Computed values

AuInTe₂ [R3m], Cd atom occupying an Au lattice site (CdAu), 1 out of 7; DFT (PBEsol); density of states within about 0.4 eV of the Fermi level: 0.242 states/eV per atom
Mn₃GaN [Pm-3m]; DFT-LDA; density of states within about 0.4 eV of the Fermi level: 0.848 states/eV per atom; spin polarisation near the Fermi level: -10.61 %; largest spin moment on one atom: 0.771 μB [lab value: Mn3GaN (cubic, Pm-3m): ordered moment = 2.34 μB (for Mn, 4.2 K)]
HfZrTi₂Si₈ [Cm]; DFT (PBE); density of states within about 0.4 eV of the Fermi level: 0.269 states/eV per atom
NbSn₂S₆ [P-3m1]; PBE+D3(BJ); density of states within about 0.4 eV of the Fermi level: 0.227 states/eV per atom